{"formula": "PdNiSi", "sg": "P4/nmm", "xc": "r2SCAN+rVV10", "formation enthalpy [eV/atom]": -0.66}
{"formula": "trigonal YAgTe2", "sg": "P-3m1", "xc": "optB88-vdW", "remark": "doubtful: it includes the strain energy of another functional's geometry", "formation enthalpy [eV/atom]": -0.96}
{"formula": "tetragonal Mo2IrCo", "sg": "I4/mmm", "xc": "r2SCAN+rVV10", "formation enthalpy [eV/atom]": -0.07}
{"formula": "orthorhombic Sc6Ru4FeCo", "sg": "Pmmm", "case": "periodic 1/1 multilayer", "xc": "HSE06", "remark": "doubtful: it includes the strain energy of another functional's geometry", "formation enthalpy [eV/atom]": -0.55}